Calculated properties

Sn3Co2Te3 in R-3; r²SCAN; energy offset between the first and second valence bands: 0.38 eV
HfMg2BiO6 in R3; r²SCAN; stiffness matrix element C11: 266 GPa; stiffness matrix element C12: 110 GPa; stiffness matrix element C13: 81.0 GPa; stiffness matrix element C33: 202 GPa; stiffness matrix element C44: 79.4 GPa; stiffness matrix element C14: 2.6 GPa
Mg3RhZn in Pmmn; r²SCAN; heat of formation: -0.3 eV/atom
Cu2Zn4Al in Cmmm; r²SCAN; colour parameter L*: 89; CIELAB a*: 0.00; b* value: 0.00; metric chroma C*ab: 0.00
SrNiAs2 in Cmcm; r²SCAN; Ni 3d orbital occupancy per atom: 8.9; occupied Ni 3d band center relative to the Fermi level: -2.07 eV; As 4s orbital occupancy per atom: 1.8; occupied As 4s band center relative to the Fermi level: -11.24 eV; As 4p orbital occupancy per atom: 3.9; occupied As 4p band center relative to the Fermi level: -3.47 eV
CoNiPt in I4mm; r²SCAN; volume-normalised absorption cross-section of a small spherical particle in water over 400–700 nm: 13 μm²/μm³; volume-normalised absorption cross-section of a small spherical particle in water over 700–1350 nm: 3.3 μm²/μm³
Au2Cs3Br in Immm; r2SCAN shifted to the HSE06 gap; long-wavelength index of refraction: 1.92; high-frequency dielectric constant ε∞: 3.68; index of refraction n for 589 nm light: 2.04; double refraction at long wavelengths: 0.010; Δn(589 nm): 0.018; reciprocal dispersive power: 9.0
IrScCa2O6 in P2_1/c; r²SCAN; size of the spin moment per iridium atom with spin-orbit interaction included: 0.73 μ_B; total spin magnetic moment with spin-orbit coupling: 1.74 μB per formula unit
AuRhCa2 in P4/mmm; r²SCAN; interband part of Im ε(ω) at a photon energy of 0.5 eV: 46; interband part of Im ε(ω) at a photon energy of 0.75 eV: 45; interband part of Im ε(ω) at a photon energy of 1 eV: 50; interband part of Im ε(ω) at a photon energy of 1.25 eV: 34; interband part of Im ε(ω) at a photon energy of 1.5 eV: 22; interband part of Im ε(ω) at a photon energy of 2 eV: 10
GaAu4Hf in Cmmm; r²SCAN; heat of formation: -0.4 eV/atom
ZnC2H6 in P2_1/c; r2SCAN+rVV10; Zn 3d orbital occupancy per atom: 9.9; normalized first moment of the occupied Zn 3d projected density of states about the VBM: -5.07 eV; C 2p orbital occupancy per atom: 3.8; normalized first moment of the occupied C 2p projected density of states about the VBM: -2.90 eV; H 1s orbital occupancy per atom: 0.8; normalized first moment of the occupied H 1s projected density of states about the VBM: -5.93 eV
Sn2SbO6 in P42/mnm; r²SCAN; electric field gradient Vzz at Sn: 6.17 ×10²¹ V/m²; η of the EFG at Sn: 0.50; electric field gradient Vzz at Sb: 4.56 ×10²¹ V/m²; η of the EFG at Sb: 0.58; magnitude of the Sb quadrupole coupling constant: 59.9 MHz; maximum antimony nuclear quadrupole resonance (NQR) frequency: 17.0 MHz
IrFeO4 in P2/c; r2SCAN+U; Fe 3d orbital occupancy per atom: 5.6; occupied Fe 3d band center relative to the Fermi level: -6.60 eV; Ir 5d orbital occupancy per atom: 6.4; occupied Ir 5d band center relative to the Fermi level: -4.35 eV; O 2p orbital occupancy per atom: 4.9; occupied O 2p band center relative to the Fermi level: -4.44 eV
Pu3CdK2O12 in P2/c; r²SCAN; average electron effective mass: 5.80 m0
Cu2Rh3Sr in P6/mmm; r²SCAN; atomic volume: 17 Å³/atom
Zn3PtCa4 in Pmm2; r²SCAN; Re(ε) at 633 nm: -8.8; dielectric loss factor ε″ at 633 nm wavelength: 8.8